Calculated properties

| formula | case | theory | remark | result |
|---|---|---|---|---|
| amorphous SiO2 with 4.1 OH per nm² | etch step (*O)2SiF2 + HF(g) → (*O)SiF3 + *OH (HF breaking the Si-O back bond, with a neighbouring group of the surface as the proton's relay; once the site has reacted with 1 HF), at a site where one Si atom starts bonded to F at 1.57, F at 1.58, O at 1.59, O at 1.61 Å, 1.45 nm² cell | r2SCAN+rVV10 | one patch of a glass that a learned potential made; one site of one small amorphous model; the surface is metastable, as it has a lower form | zero-point correction to the activation barrier from the adsorbed state -0.08 eV; ZPE correction to the transition-state energy (vs. separated reactants) 0.01 eV; ZPVE correction to the adsorption energy before reaction 0.09 eV; zero-point energy correction to the reaction energy, from separated reactants to product 0.09 eV |
| AlH₃F adsorbed on the (110) facet of Al₃Ti with Al as the terminating layer | - | rev-vdW-DF2 | some starts fell apart, so it may be short-lived | d_max(Al-H) within the adsorbate 1.89 angstrom |